Calculated properties

Formula	Symmetry	System	Theory	Remark	Effective mass of electrons [m_0]
MgGeTi2O6	R3, No. 146	-	DFT-LDA	-	2.27
BN	P-6m2	sheet, 2 layers	rev-vdW-DF2	doubtful	0.95
WMoS$_2$Se$_2$	Cm	-	PBE+D3(BJ)	doubtful	0.60
K$_3$RbTa$_4$O$_{12}$	C2	-	DFT (PBEsol)	doubtful	2.72
Cs3RbBr2I2	R-3m	-	DFT (PBE)	-	0.36
Hf$_3$ZrO$_8$	P1	-	revPBE	-	1.56
Be$_2$CdZnTe$_2$Se$_2$	Cm	-	revPBE+D3	-	0.17
TiSiCO$_6$	P2	-	DFT (PBEsol)	doubtful	2.48
InGa$_2$Se$_3$	Cm	-	DFT-LDA	-	0.08
Ga$_2$Al$_2$SiO$_8$	C2/m	-	DFT (PBEsol)	-	0.36
MgGeO3	C2/m	-	RPBE	-	0.34
Mg2SnSiN4	P21	-	r2SCAN+D3(BJ)-ATM	-	0.30
InGaAlAs$_3$	P3m1	-	DFT (PBE)	doubtful: the gap is so narrow that the bands may be inverted	0.03
tetragonal zirconium oxide	-	-	DFT (PBE)	-	0.79
LaY$_2$NbO$_7$	Cmcm	-	DFT (PBEsol)	doubtful	1.79
WTeMo$_2$O$_{12}$	Imm2	-	r2SCAN meta-GGA	doubtful	0.56
YGaAlN$_3$	Cm	-	optB88-vdW	-	0.24
WMo$_3$TeS$_4$Se$_3$	Pm	-	LAK	doubtful	0.65
Bi$_4$Sb$_2$TeS$_8$	-	two-dimensional crystal	DFT (PBEsol)	-	0.14
BiSbTe$_3$	R3m	two-dimensional crystal, layer count 2	DFT-LDA	-	0.08
SnGeSi$_2$O$_8$	P1	-	PW91	-	0.68
Rb$_2$CaSnCl$_5$Br	Amm2	-	DFT (PBEsol)	doubtful	0.46
In$_2$Hf$_2$O$_7$	C2/m	-	DFT (PBEsol)	-	0.46
WMoO$_6$	Pmn2$_1$	-	r2SCAN meta-GGA	-	0.77
MgHfAs$_2$	I-42d	-	TASK	-	0.79
Ga$_3$AsP$_2$O$_{12}$	C2	-	DFT-LDA	-	0.58
In2Ga2SSe3	Cm	-	DFT-LDA	-	0.09
GaAl$_4$P$_3$As$_2$	R3m	-	DFT (PBEsol)	-	0.33
SnGe$_2$SiO$_8$	Pmmn	-	DFT (PBEsol)	-	0.25
MgCdZn6O8	Cm	-	PBE+D3	-	0.15
LiBiCl$_2$Br$_2$	Cmmm	-	r2SCAN+rVV10	-	0.58
InBN2	Cm	-	DFT (PBE)	-	0.18